| formula | symmetry | case | method | remark | surface energy γ [J/m²] |
|---|---|---|---|---|---|
| hafnium tin oxide (HfSnO4) | P2/c | (001) face, thickness t = 10.5 Å | HISS | doubtful: it includes the strain energy of another functional's geometry | 1.7 |
| intermetallic Au3AgSn2(100) surface | Cmcm | thickness t = 12.0 Å | DFT-r2SCAN | doubtful: the cells may differ in a second way, such as a distortion that only some of them made, so their differences needn't come from the stated change | 0.6 |
| intermetallic RuCo5Ni(11-20) surface | R3m | thickness t = 5.0 Å | PET-OMat-S (machine-learned potential) | - | 2.4 |
| intermetallic MgPt2Zn2Ga2(11-20) surface | R-3m | thickness t = 10.8 Å | DFT-r2SCAN | - | 1.2 |
| intermetallic PtAu3(11-20) surface | R-3m | thickness t = 8.5 Å | DFT-PBEsol | - | 1.5 |
| intermetallic W2Ga2Al7(010) surface | C2/m | thickness t = 12.2 Å | DFT-r2SCAN | - | 1.4 |
| Sr2SiO4(110) surface | P21/m | thickness t = 7.7 Å | DFT-r2SCAN | - | 1.2 |
| intermetallic Rh3Pt(0001) surface | P63/mmc | thickness t = 8.8 Å | PET-OMat-S (machine-learned potential) | - | 1.8 |
| TiRh5Ga4 | P4/mmm | (110) surface, 6.2 Å film | HSE12s | doubtful: it includes the strain energy of another functional's geometry | 1.7 |
| intermetallic GdGa2(10-11) surface | P6/mmm | thickness t = 10.8 Å | PET-OMat-S (machine-learned potential) | - | 0.8 |
| platinum telluride (PtTe5) | P2/m | (100) face, thickness t = 20.4 Å | vdW-DF3-opt2 | doubtful: it includes the strain energy of another functional's geometry | 0.4 |
| intermetallic FePt2Ni2(11-20) surface | R3m | thickness t = 9.3 Å | r²SCAN+rVV10 | doubtful: it includes the strain energy of another functional's geometry | 2.5 |
| scheelite-type CaMoO4(101) surface | I41/a | thickness t = 4.7 Å | DFT-HSE06 | - | 0.4 |
| TiV2WN2 | Imm2 | (010) surface, 6.3 Å film | DFT-PBEsol | - | 2.3 |
| strontium gallium phosphide (SrGaP) | Pnma | (001) face, thickness t = 8.7 Å | SevenNet-l3i5 (machine-learned potential) | - | 0.6 |
| intermetallic RhCu2(0001) surface | P-3m1 | thickness t = 6.3 Å | HSE12s | doubtful: it includes the strain energy of another functional's geometry | 1.4 |